First-principles data

1. Al(N(CH3)3) adsorbed on Al-terminated θ-CuAl2(001): rev-vdW-DF2 nearest-neighbour distance from adsorbate Al to surface Al 2.65 angstrom, shortest Al–Cu bond length between adsorbate and surface 2.72 angstrom, aluminum–nitrogen bond length in the adsorbate 2.14 angstrom, carbon–nitrogen bond length in the adsorbate 1.48 angstrom
2. Al(C2H5)3 adsorbed on Al-terminated RuAl(100) precovered with 14.9 Al per nm², 1.07 nm² cell: rev-vdW-DF2 (remark: an adsorbed state may be short-lived; the layer is metastable) nearest-neighbour distance from adsorbate Al to surface Al 2.62 angstrom, shortest C–Al bond length between adsorbate and surface 2.07 angstrom, length of the longest Al-C bond within the adsorbed species 2.46 angstrom, internal C-C bond length of the adsorbate 1.54 angstrom
3. Al(CH₃CH(CH₂)CH₃)Cl fragment adsorbed on the (111) surface of Al₃Sc terminated by both aluminum and scandium: rev-vdW-DF2 nearest-neighbour distance from adsorbate Al to surface Al 2.64 angstrom, shortest Al–Sc bond length between adsorbate and surface 3.00 angstrom, shortest Cl–Sc bond length between adsorbate and surface 2.63 angstrom, aluminum–carbon bond length in the adsorbate 1.99 angstrom, longest intra-adsorbate C-C bond length 1.54 angstrom, aluminum–chlorine bond length in the adsorbate 2.28 angstrom